Simulation summary

Crystal & Case & Theory & Remark & Result \\
\hline
SiHN(C(CH3)(NCH3))(CH3)* → Me-amd* + SiH* on the Ru(10-11) surface & Me-amd: N,N'-dimethylacetamidinate & harmonic transition-state theory on r2SCAN+rVV10//rev-vdW-DF2 & the same calculation in rev-vdW-DF2 missed its lab check on barriers & log10(kf/s⁻¹) at 200 °C 9.1; log10(kf/s⁻¹) at 300 °C 9.8; log10(kf/s⁻¹) at 400 °C 10.3; log10 of the reverse rate constant in s⁻¹ at 300 °C, per site at unit coverages 3.9 \\
surface dissociation step N2H4(ad) → 2 NH2(ad) on nickel(111) & - & harmonic transition-state theory on rev-vdW-DF2 & this method missed its lab check on barriers & log10(kf/s⁻¹) at 200 °C 9.0; log10(kf/s⁻¹) at 300 °C 9.8; log10(kf/s⁻¹) at 400 °C 10.4; log10 of the reverse rate constant in s⁻¹ at 300 °C, per site at unit coverages -3.7; log10 of the fraction of gas-phase collisions with the surface that lead to reaction at 300 °C 0.0 \\
reaction Mo(CH3C(CH2)(CH3)N)((CH3)3CN)* → Mo((CH3)3CN)* + CH3C(CH2)(CH3)N* on Mo/N-terminated β-Mo2N(001) & - & harmonic transition-state theory on RPBE//rev-vdW-DF2 & the program warned about an electronic state & log10(kf/s⁻¹) at 200 °C -4.9; log10(kf/s⁻¹) at 300 °C -1.7; log10(kf/s⁻¹) at 400 °C 0.5; log10 of the reverse rate constant in s⁻¹ at 300 °C, per site at unit coverages 9.1 \\
elementary step Ir(acac)2* + H* → Ir(acac)* + acacH* over Ir(111) & Hacac: acetylacetone (enol), acac: acetylacetonate & harmonic transition-state theory on r2SCAN+rVV10//rev-vdW-DF2 & the same calculation in rev-vdW-DF2 missed its lab check on barriers; the saddle is only one stage's, and another may be higher; the barrier may be too low, as DFT didn't follow the whole path; DFT didn't follow the whole path & log10 of the forward rate constant in s⁻¹ at 200 °C, per site at unit coverages 0.8; log10 of the forward rate constant in s⁻¹ at 300 °C, per site at unit coverages 2.9; log10 of the forward rate constant in s⁻¹ at 400 °C, per site at unit coverages 4.4; log10 of the reverse rate constant in s⁻¹ at 300 °C, per site at unit coverages 3.1 \\
H-transfer step from adsorbed CH3CH2OH to the W(110) surface, CH3CH2OH* → CH3CHOH* + H* & - & harmonic transition-state theory on r2SCAN+rVV10//rev-vdW-DF2 & the same calculation in rev-vdW-DF2 missed its lab check on barriers & log10(kf/s⁻¹) at 200 °C 6.6; log10(kf/s⁻¹) at 300 °C 7.6; log10(kf/s⁻¹) at 400 °C 8.3; log10 of the reverse rate constant in s⁻¹ at 300 °C, per site at unit coverages 1.3; log10 of the fraction of gas-phase collisions with the surface that lead to reaction at 300 °C -0.1 \\
the reaction BH2OH* → BHOH* + H* on Mo(110) & - & harmonic transition-state theory on r2SCAN+rVV10//rev-vdW-DF2 & the same calculation in rev-vdW-DF2 missed its lab check on barriers & log10(kf/s⁻¹) at 200 °C 10.6; log10(kf/s⁻¹) at 300 °C 11.1; log10(kf/s⁻¹) at 400 °C 11.5; log10 of the reverse rate constant in s⁻¹ at 300 °C, per site at unit coverages 8.5; log10 of the fraction of gas-phase collisions with the surface that lead to reaction at 300 °C 0.0 \\
reaction dmap* + H2O* → Hdmap* + OH* on Cu(111) & Hdmap: 1-dimethylamino-2-propanol, dmap: 1-dimethylamino-2-propoxide & harmonic transition-state theory on RPBE//rev-vdW-DF2 & - & log10 of the forward rate constant in s⁻¹ at 200 °C, per site at unit coverages 9.3; log10 of the forward rate constant in s⁻¹ at 300 °C, per site at unit coverages 9.6; log10 of the forward rate constant in s⁻¹ at 400 °C, per site at unit coverages 9.7; log10 of the reverse rate constant in s⁻¹ at 300 °C, per site at unit coverages 11.7 \\
dissociation of adsorbed SiFCH3 into adsorbed SiCH3 and an adsorbed F atom on Si-terminated IrSi(011) (axes b < a < c) & - & harmonic transition-state theory on optB88-vdW//rev-vdW-DF2 & the same calculation in rev-vdW-DF2 missed its lab check on barriers & log10(kf/s⁻¹) at 200 °C 7.1; log10(kf/s⁻¹) at 300 °C 8.1; log10(kf/s⁻¹) at 400 °C 8.8; log10 of the reverse rate constant in s⁻¹ at 300 °C, per site at unit coverages 8.3 \\
*SiFI3 → *SiI3 + *F on Mo3Si(110) (Si-terminated) & - & harmonic transition-state theory on optB88-vdW//rev-vdW-DF2 & the same calculation in rev-vdW-DF2 missed its lab check on barriers & log10(kf/s⁻¹) at 200 °C -2.9; log10(kf/s⁻¹) at 300 °C -0.1; log10(kf/s⁻¹) at 400 °C 1.9; log10 of the reverse rate constant in s⁻¹ at 300 °C, per site at unit coverages -0.9; log10 of the fraction of gas-phase collisions with the surface that lead to reaction at 300 °C 0.0 \\
SiH2CH3* → CH3* + SiH2* on Si-terminated tetragonal MoSi2(112) & - & harmonic transition-state theory on RPBE//rev-vdW-DF2 & only an estimate, as no saddle converged & log10(kf/s⁻¹) at 200 °C 0.2; log10(kf/s⁻¹) at 300 °C 2.3; log10(kf/s⁻¹) at 400 °C 3.7; log10 of the reverse rate constant in s⁻¹ at 300 °C, per site at unit coverages 1.0 \\
N loss from TaNI2* to give TaI2* and N* on N-terminated ε-TaN(10-11) & - & harmonic transition-state theory on rev-vdW-DF2 & this method missed its lab check on barriers & log10(kf/s⁻¹) at 200 °C -2.2; log10(kf/s⁻¹) at 300 °C 0.4; log10(kf/s⁻¹) at 400 °C 2.3; log10 of the reverse rate constant in s⁻¹ at 300 °C, per site at unit coverages 8.7 \\
surface reaction NH3_ads + F_ads → NH2_ads + HF_ads on Al-terminated θ-CuAl2(001) & - & harmonic transition-state theory on RPBE//rev-vdW-DF2 & - & log10 of the forward rate constant in s⁻¹ at 200 °C, per site at unit coverages -5.8; log10 of the forward rate constant in s⁻¹ at 300 °C, per site at unit coverages -2.7; log10 of the forward rate constant in s⁻¹ at 400 °C, per site at unit coverages -0.5; log10 of the reverse rate constant in s⁻¹ at 300 °C, per site at unit coverages 8.0 \\
the reaction CH3N* → CH3* + N* on Rh(111) & - & harmonic transition-state theory on RPBE//rev-vdW-DF2 & - & log10(kf/s⁻¹) at 200 °C -3.9; log10(kf/s⁻¹) at 300 °C -0.9; log10(kf/s⁻¹) at 400 °C 1.2; log10 of the reverse rate constant in s⁻¹ at 300 °C, per site at unit coverages 2.9 \\
the reaction C2H6* → 2 CH3* on Si-terminated NbSi2(10-12) & - & harmonic transition-state theory on RPBE//rev-vdW-DF2 & the reactant is unbound in this method, so this means little & log10(kf/s⁻¹) at 200 °C -13.2; log10(kf/s⁻¹) at 300 °C -8.7; log10(kf/s⁻¹) at 400 °C -5.6 \\
SiF_ads → F_ads + Si_ads step on the Si-terminated Mo5Si3(110) surface & - & harmonic transition-state theory on rev-vdW-DF2 & this method missed its lab check on barriers; the saddle has no imaginary mode on a rigid slab & log10(kf/s⁻¹) at 200 °C 1.1; log10(kf/s⁻¹) at 300 °C 3.1; log10(kf/s⁻¹) at 400 °C 4.5; log10 of the reverse rate constant in s⁻¹ at 300 °C, per site at unit coverages 7.5 \\
CHNH(ads) → CNH(ads) + H(ads) on Si-terminated RhSi(011) (MnP type, axes b < a < c) & - & harmonic transition-state theory on RPBE//rev-vdW-DF2 & - & log10(kf/s⁻¹) at 200 °C 1.3; log10(kf/s⁻¹) at 300 °C 3.4; log10(kf/s⁻¹) at 400 °C 4.9; log10 of the reverse rate constant in s⁻¹ at 300 °C, per site at unit coverages 7.9 \\